Calculated properties

PBEsol on HSE06 geometries predicts that the N–Fe complex (N<sub>i</sub>–Fe<sub>Ga</sub>) in GaN (charge 0, spin 2, about Cs symmetry, nucleus: Ga with 4 N at 1.92 to 1.93 Å, 3.34 Å from the atom with the most spin, mean of 2 alike) (remark: the isotropic part lacks core polarization) has an isotropic hyperfine parameter a(⁶⁹Ga) of 19.7 MHz and an anisotropic part (A∥ − a<sub>iso</sub>)/2 of the ⁶⁹Ga hyperfine interaction of 1.81 MHz.

HSE06 gives Tc on Ga's site in β-Ga2O3 (C2/m) (charge +1, spin 3/2, on the Ga site with 6 O at a mean 2.00 Å, about Cs symmetry, nucleus: Ga with 6 O at 1.92 to 2.13 Å, 3.1 Å from the atom with the most spin, mean of 2 alike) (remark: the isotropic part lacks core polarization) an isotropic hyperfine parameter a(⁶⁹Ga) of 34.8 MHz and an anisotropic part (A∥ − a<sub>iso</sub>)/2 of the ⁶⁹Ga hyperfine interaction of 1.27 MHz.